Simulation summary

RPBE gives a single Ru adatom on the Al/Ru-terminated surface of the Os2Al3-type Ru2Al3(110) slab (unreconstructed surface) (remark: the same calculation in r2SCAN missed its lab check on pure metals' adatoms; its lowest form is Ru on Al's site plus Al adatom; uses lower magnetic states in which it wasn't relaxed; this ideal face wouldn't be stable in equilibrium) a migration barrier (along [-110]) of 0.92 eV, an activation energy of diffusion, formation plus migration (along [-110], stoichiometric crystal at 300 °C) of 2.38 eV, a migration barrier counted from the lowest metastable state on its path (along [-110]) of 0.37 eV, a saddle-point energy relative to the unreconstructed defect (along [-110]) of 0.50 eV, a migration barrier (across [-110]) of 1.16 eV and an activation energy of diffusion, formation plus migration (across [-110], stoichiometric crystal at 300 °C) of 2.62 eV. r2SCAN+rVV10//rev-vdW-DF2 gives the reaction Ru(EtCp)(dmpd)* → Ru(cyclo[C(CHCH3)CHCHCHCH])(dmpd)* + H* on Ru(0001) precovered with 10.1 H per nm² (1.59 nm² cell, dmpd: 2,4-dimethylpentadienyl) (remark: the same calculation in rev-vdW-DF2 missed its lab check on clean surfaces' barriers; the search may have missed a lower arrangement of the layer) an activation barrier from the adsorbed reactant of 0.45 eV and an energy of the transition state less that on the clean surface, both relative to the gas of 0.40 eV. r2SCAN+SOC predicts that AgInSe2 (R-3m) (r2SCAN structure) (remark: it has a gap, or nearly one, in some functional, so may be no metal; the lattice has imaginary phonons at 295 K in one or more functionals) has a product ρλ of resistivity and mean free path (constant mean free path, along a) of 138 ×10⁻¹⁶ Ω m², a product ρλ of resistivity and mean free path (constant mean free path, along c) of 90.9 ×10⁻¹⁶ Ω m² and a product ρλ of resistivity and mean free path (constant mean free path, from the conductivity's mean over directions) of 118 ×10⁻¹⁶ Ω m². ωB97M-V//ωB97X-D3(BJ) predicts that the homogeneous gas-phase protolytic reaction between SiHCl3 and H2O2 producing SiCl3OOH and H2 has a reaction enthalpy at 298 K of -82.4 kJ/mol, a Gibbs energy of reaction at 100 °C and 1 bar of -69.2 kJ/mol, a Gibbs energy of reaction at 200 °C and 1 bar of -66.1 kJ/mol, a Gibbs energy of reaction at 300 °C and 1 bar of -63.3 kJ/mol and a Gibbs energy of reaction at 400 °C and 1 bar of -60.8 kJ/mol.